Computed values

With MACE-MPA-0 (machine-learned potential), we obtain for V2Ni3 (space group No. 63) a volume of 11.8 Å³/atom.
With rVV10, we obtain for a neutral V_{Pt} center (next to 4 Se and 2 Te) in Pt5S2Se6Te2 (space group No. 8) (vs. pure elements, 30 atoms/cell) a formation enthalpy of 2.27 eV.